α-cristobalite SiO₂(101) surface with 4.9 single silanol groups per nm², band of the symmetric Mo-Cl stretch of Cl bonded to Mo (one mode per cell) at the reacting site before the step O-MoCl4* + H2S → O-MoCl3(SH)* + HCl (earlier: MoCl5 binds at O-H and loses Cl as HCl), simulation cell of 1.6 nm²
functional: r²SCAN+rVV10
remark: not checked against measurements
infrared intensity per cell for polarization perpendicular to the surface: 14 km/mol

silicon (001) (clean, 2x1 reconstruction), band of the bend of GeH bonded to B, Ge and two Si (2 modes per cell) at the reacting site after the step BH3(g) → BH2* + H* (at the two atoms of one dimer (bare Ge and bare Ge)), simulation cell of 2.4 nm²
functional: rev-vdW-DF2
remark: not checked against measurements; the product may have lower forms
infrared intensity per cell for polarization perpendicular to the surface: 0.3 km/mol

bare Ir(111), band of the Si-H stretch of SiH bonded to three Ir (one mode per cell) at the reacting site after the step SiH3* → SiH2* + H* (earlier: SiH4 dissociates at its bond to H), 1.0 nm² cell
functional: rev-vdW-DF2
remark: not checked against measurements; one H had left the Si atom beforehand, which the equation doesn't show; the product may have lower forms
infrared intensity per cell for polarization perpendicular to the surface: 27 km/mol

β-Si3N4(0001) with 6.0 NH2 and 6.0 NH per nm², band of the skeletal bend at Mo bonded to four N (mixed with the skeletal bend at N bonded to two C and Mo; 2 modes per cell) at the reacting site after the step N-H* + Mo(NtBu)2(NMe2)2 → N-Mo(NtBu)2(NMe2)* + HNMe2, 1.5 nm² cell
functional: GGA-PBEsol
remark: not checked against measurements; the product may have lower forms; less sure, as it couples to atoms that were held
infrared intensity per cell for polarization perpendicular to the surface: 2.4 km/mol

amorphous InGaZnO4 with 6.9 OH per nm², band of the skeletal bend at Si bonded to Cl, two O and Si (mixed with the symmetric Si-Cl stretch of Cl bonded to Si; one mode per cell) at the reacting site after the step O-Si(SiCl3)Cl2* + H2O → O-Si(SiCl3)Cl(OH)* + HCl (earlier: Si2Cl6 binds at O-H and loses Cl as HCl; SiCl3 = trichlorosilyl), 1.2 nm² cell
functional: GGA-PBEsol
remark: not checked against measurements; one small patch, and a learned potential made the glass; another conformer than in r2SCAN+rVV10; the product may have lower forms
infrared intensity per cell for polarization perpendicular to the surface: 13 km/mol

clean Cu(100), band of the rock of CH3 bonded to N (the 2nd highest in wavenumber of 4 such; one mode per cell) at the reacting site after the step SiMe3(NMe2) → SiMe3* + NMe2*, simulation cell of 1.0 nm²
functional: r²SCAN+rVV10
remark: not checked against measurements; the product may have lower forms
infrared intensity per cell for polarization perpendicular to the surface: 0.0 km/mol

clean Ru(0001), band of the torsion of CH3 bonded to N (the lower in wavenumber of 2 such; 2 modes per cell) at the reacting site after the step Ta(NMe2)5 → Ta(NMe2)4* + NMe2*, simulation cell of 1.0 nm²
functional: rev-vdW-DF2
remark: not checked against measurements; the product may have lower forms
infrared intensity per cell for polarization perpendicular to the surface: 0.7 km/mol

bare α-Al2O3(0001), band of the Si-O stretch of O bonded to three Al and Si (mixed with the symmetric Al-O stretch of O bonded to three Al and Si; one mode per cell) at the reacting site after the step SiMe3(NMe2) → SiMe3* + NMe2*, 1.4 nm² cell
functional: rev-vdW-DF2
remark: not checked against measurements; other bonds also changed, which the equation doesn't show; the product may have lower forms; less sure, as it couples to atoms that were held
infrared intensity per cell for polarization perpendicular to the surface: 110 km/mol

bare monoclinic HfO2(-111), band of the torsion of CH3 bonded to N (mixed with the skeletal bend at Si bonded to two C, N and O; rock of CH3 bonded to Si; the highest in wavenumber of 3 such; one mode per cell) at the reacting site after the step SiMe2(NMe2)2 → SiMe2(NMe2)* + NMe2*, 1.3 nm² cell
functional: rev-vdW-DF2
remark: not checked against measurements; the product may have lower forms
infrared intensity per cell for polarization perpendicular to the surface: 0.0 km/mol

Ge(100)-(2×1), with one H on each dimer atom, band of the skeletal bend at N bonded to two C and Ge (mixed with the skeletal bend at Ge bonded to three Ge and N; the higher in wavenumber of 2 such; one mode per cell) at the reacting site after the step Ge-H* + Hf(NEtMe)4 → Ge-NEtMe* + HfH(NEtMe)3, 1.3 nm² cell
functional: rev-vdW-DF2
remark: not checked against measurements; the product may have lower forms
infrared intensity per cell for polarization perpendicular to the surface: 0.1 km/mol

hydroxylated m-ZrO₂(1̄11) (4.5 μ-OH per nm²), band of the Zr-O stretch of O bonded to Hf and Zr (mixed with the antisymmetric Zr-O stretch of O bonded to Hf and three Zr; one mode per cell) at the reacting site after the step O-HfCl3* + H2O → O-HfCl2(OH)* + HCl (earlier: HfCl4 binds at O-H and loses Cl as HCl), simulation cell of 1.3 nm²
functional: GGA-PBEsol
remark: not checked against measurements; the product may have lower forms; less sure, as it couples to atoms that were held
infrared intensity per cell for polarization perpendicular to the surface: 4.1 km/mol

clean Mo(110), band of the C-C stretch of CH3 bonded to C (2 modes per cell) at the reacting site after the step ZnEt2 → ZnEt* + Et*, simulation cell of 1.1 nm²
functional: GGA-PBEsol
remark: not checked against measurements; the product may have lower forms
infrared intensity per cell for polarization perpendicular to the surface: 0.6 km/mol

AlN(101̄0) with 1 ML NH₂ atop surface Al and 1 ML H atop surface N (one per site), band of the antisymmetric Al-N stretch of NH bonded to three Al (one mode per cell) at the reacting site after the step N-H* + HfCl4 → N-HfCl3* + HCl, simulation cell of 0.9 nm²
functional: rev-vdW-DF2
remark: not checked against measurements; the product may have lower forms; less sure, as it couples to atoms that were held
infrared intensity per cell for polarization perpendicular to the surface: 0.2 km/mol